{"compound": "diffusion of the Co vacancy along the coincidence interface of B20 CoSi(001) with Ta-terminated WC-type TaN(0001)", "system": "matched at 8:21 surface cells, rotated by 0°, TaN strained by -0.5% and -1.5%", "method": "r2SCAN meta-GGA", "remark": "this method missed its lab check; an idealized interface; the host has moments that may be an artifact; not relaxed in its magnetic state; the saddle's electronic state is unsure; the interface was relaxed in a higher electronic state", "lowest-direction migration energy relative to bulk [eV]": -0.60, "migration barrier in the easiest direction minus the bulk's, plus the segregation energy [eV]": -0.98}
{"compound": "diffusion of the Al interstitial or interstitialcy along the Σ7 (321)[-111] symmetric tilt grain boundary in diamond-cubic Si", "system": "charge +1", "method": "DD-PBE0", "remark": "not checked against measurements; no finite-size charge correction; not relaxed in its magnetic state", "lowest-direction migration energy relative to bulk [eV]": -0.48}